First-principles data

SevenNet-0 (machine-learned potential) run on BaAl2SnO6 (P4/mmm) finished: elastic stiffness coefficient c44 = 41.64 GPa, Voigt-Reuss-Hill Poisson ratio ν_VRH = 0.419
optB88-vdW run on GaBSb2 (P-4m2) finished: elastic stiffness coefficient c44 = 48.44 GPa, Voigt-Reuss-Hill Poisson ratio ν_VRH = 0.221, Vickers hardness (empirical model) = 6.140 GPa, isotropic aggregate VP = 4.534 km s⁻¹, transverse acoustic velocity vT in polycrystalline form = 2.713 km s⁻¹, elastic Debye temperature θD = 308.3 K
MACE-MPA-0 (machine-learned potential) run on tetragonal Mn₇PdN₂ (P4/mmm, #123) (remark: not the ground state) finished: elastic stiffness coefficient c44 = 97.84 GPa, Voigt-Reuss-Hill Poisson ratio ν_VRH = 0.240, isotropic aggregate VP = 5.972 km s⁻¹, transverse acoustic velocity vT in polycrystalline form = 3.495 km s⁻¹, elastic Debye temperature θD = 518.8 K
MACE-MPA-0 (machine-learned potential) run on trigonal BaMoPO₆ (P312, #149) finished: elastic stiffness coefficient c44 = 32.26 GPa, Voigt-Reuss-Hill Poisson ratio ν_VRH = 0.319, isotropic aggregate VP = 5.674 km s⁻¹, transverse acoustic velocity vT in polycrystalline form = 2.927 km s⁻¹, elastic Debye temperature θD = 402.7 K